First-principles data

HfTi₃Si₂Ge₂ [Pm] by PBEsol -> electronic density of states near the Fermi level (within about 0.2 eV) 0.294 states/eV per atom
TiCrAlC [P6̄m2], P3m1 ordered phase, 0% dissimilar pairs by LDA (remark: doubtful: it includes the strain energy of another functional's geometry) -> energy relative to the ordered P63mc structure 35.84 meV per atom
NaLiNb2O6 [R3] by PBE -> CBM effective mass 1.58 m0
Y2ScAlN4 [Cm] by PBEsol -> aggregate shear-wave velocity VS 4.452 km s⁻¹, elastic Debye temperature θD 637.5 K
Na3AsS4 [P-421c], on the lattice of Na3AsSe4 by PBEsol -> theoretical band gap 1.62 eV
α-calcium digermanide, +2% equibiaxial strain in (0001) by PET-MAD-S 1.6 (machine-learned potential) -> volume per atom 24.2 Å³ per atom
K₃Mn₂NiO₆ [P1̄] by r2SCAN -> magnetic moment 0.58 μ_B/atom
FeCoB [Fmmm], +0.8% equibiaxial strain in (100) by PBEsol -> magnetic moment 0.92 μ_B/atom
GaAl₂P₂Sb [P3m1], in the unit cell of GaAl₂P₂As by HSE06 -> theoretical band gap 0.67 eV
Cs₂AuSbCl₆ [P4/mmm] by r2SCAN (remark: doubtful) -> N(EF) 0.179 states/eV per atom
InGa2As3 [I-4m2], -1.6% biaxial strain in the (001) plane by CHGNet 0.3.0 (machine-learned potential) -> volume per atom 25.6 Å³ per atom
W₆NiZn [Pm3̄] by PET-OMat-S (machine-learned potential) -> volume per atom 15.3 Å³ per atom
Hg2AsBr [R3m] by LDA (remark: doubtful) -> mean Fermi speed 3.425 10⁵ m/s
LaY₂LuO₆ [Pm] by MACE-MPA-0+D3(BJ) (machine-learned potential) (remark: without LO-TO splitting) -> highest optical phonon frequency at Γ 567 cm⁻¹
ZnSiN₂ (zinc silicon nitride) [P3m1] by B3LYP -> theoretical direct band gap 2.502 eV
AgInCuSn [Pm], -2.4% equibiaxial strain in (001) by PBEsol -> unit-cell parameter a 5.310 Å, b 4.095 Å, lattice constant c 6.972 Å, density ρ 8.872 g/cm3, ⟨dNN⟩ 2.677 Å, smallest first-neighbour distance of indium 2.717 Å